First-principles data

Ru(101̄0) whose terrace holds 1.1 F atoms per nm², etch step *RuO + *F → RuOF(g) (the Ru is an adatom, and takes F from the terrace), 0.92 nm² cell by rev-vdW-DF2//r²SCAN+rVV10 (remark: not checked against measurements; its electronic state is in doubt; r2SCAN+rVV10's magnetism here may be an artefact; the product is barely a minimum) → reverse barrier (from the adsorbed products) -0.03 eV
GaAs (F-43m), Ge on As's site at the Ga core of the 30° Shockley partial, Burgers vector 1/6⟨112⟩, line along ⟨110⟩, glide plane (111), core structure: glide set, with its core atoms paired along the line, one defect per 16.0 Å of line by r2SCAN (remark: this method missed its lab check in Si; includes the potential of a charged line, which depends on the cell) → binding energy to the dislocation (positive if they attract, charge -1) 0.06 eV
ordered Hf₀.₅Zr₀.₅O₂ (Pc, No. 7), Y_Hf-C_O associate, polar orthorhombic phase, Hf and Zr in alternate (001) planes, charge 0, spin 1/2, on the O site with 2 Hf and 2 Zr at a mean 2.19 Å, about C1 symmetry, nucleus: Hf with 6 O at 2.07 to 2.24 Å and 1 C at 2.41 Å, 2.41 Å from the atom with the most spin by HSE06 (remark: this charge is never the stable one; the isotropic part lacks core polarization) → isotropic ¹⁷⁷Hf hyperfine coupling a 67.7 MHz, axial ¹⁷⁷Hf hyperfine coupling b (A∥ = a + 2b) 6.52 MHz
a regular O atom near the interface of Si4O5N2 on Si(001), 0.2 Å into the Si from interface 1, total charge +1, reaction: H in a bond of the channel → H on the interface's O by HISS + transition-state theory with a kT/h prefactor (remark: one path at one site in one model; an end point may not be fully relaxed; more than one step, with one saddle converged; not checked against measurements) → log10 of the zero-point-corrected reverse rate per second (at 125 °C) -1.3, log10 of the zero-point-corrected reverse rate per second (at 400 °C) 4.8